At the r²SCAN level, Zr3Pd4Bi2Sb2 (space group I-42m) shows a shear modulus of 42.4 GPa, a Young's modulus of 112 GPa, a Poisson ratio of 0.32, a density of 8.69 g/cm³, a hydrostatic bulk modulus of 105 GPa and a universal anisotropy index of 0.15. At the r²SCAN level, perovskite potassium magnesium hydride shows a shear modulus of 34.9 GPa, a Young's modulus of 80.0 GPa, a Poisson ratio of 0.14, a density of 1.73 g/cm³, a hydrostatic bulk modulus of 37.5 GPa and a universal anisotropy index of 0.27.